Calculated properties

hexagonal NaCs2S (space group P6_3/mmc, hexagonal) by vdW-DF3-opt2 → volume 47.0 Å^3/atom
monoclinic ScLaSiPO3N3 (space group C2, monoclinic), temperature: 300 by Boltzmann equation in PET-MAD, on a structure that the potential relaxed and DFT didn't → average lattice thermal conductivity at 300 K from the Boltzmann transport equation with a machine-learned potential 6.22 W/mK, lattice thermal conductivity along the most conductive direction at 300 K from the Boltzmann transport equation with a machine-learned potential 8.12 W/mK, lowest principal lattice thermal conductivity (LTC) at 300 K from a phonon BTE calculation with a machine learning potential (MLP) 4.74 W/mK, κL anisotropy (max/min) at 300 K from the phonon BTE with an ML potential 1.71, average isotopically pure lattice thermal conductivity at 300 K (BTE, machine-learning potential) 6.23 W/mK, mean frequency-normalised phonon linewidth at 300 K from MLIP-based Boltzmann transport 1.24 %
tetragonal PdCu3O4 (space group P4_2/m, tetragonal), temperature: 300 by Boltzmann equation in PET-MAD, on a structure that the potential relaxed and DFT didn't → average lattice thermal conductivity at 300 K from the Boltzmann transport equation with a machine-learned potential 8.95 W/mK, lattice thermal conductivity along the most conductive direction at 300 K from the Boltzmann transport equation with a machine-learned potential 9.13 W/mK, lowest principal lattice thermal conductivity (LTC) at 300 K from a phonon BTE calculation with a machine learning potential (MLP) 8.61 W/mK, κL anisotropy (max/min) at 300 K from the phonon BTE with an ML potential 1.06, average isotopically pure lattice thermal conductivity at 300 K (BTE, machine-learning potential) 9.06 W/mK, mean frequency-normalised phonon linewidth at 300 K from MLIP-based Boltzmann transport 1.98 %
NaHf4Al4C7 (space group P-3m1) by r2SCAN → heat of formation -0.61 eV atom⁻¹
hexagonal SnCoZr (space group P-62m, hexagonal) by r2SCAN → net spin moment 0.00 Bohr magnetons per atom
monoclinic ordered CuGa0.5Al0.5Se2 (space group Pc, monoclinic) by r2SCAN → volume 21.7 Å^3/atom
rhombohedral NiMoB2O6 (space group R-3, rhombohedral) by r2SCAN+U → density 4.85 g/cc, energy above the convex hull of competing phases -12 meV atom⁻¹
tetragonal TiPt2O6 (space group P4_2/mnm, tetragonal), temperature: 300 by Boltzmann equation in r2SCAN+U → average lattice thermal conductivity at 300 K from the Boltzmann transport equation with r2SCAN+U 30.00 W/mK, κ_lat along the lowest-conductivity axis (T = 300 K, BTE, r²SCAN+U) 26.70 W/mK, κL,max/κL,min at 300 K from the r²SCAN+U phonon BTE 1.37, mean phonon Γ/ω at 300 K (r2SCAN+U BTE) 0.76 %, wave-like tunneling fraction of the lattice thermal conductivity at 300 K from the Boltzmann transport equation with r2SCAN+U 1.13 %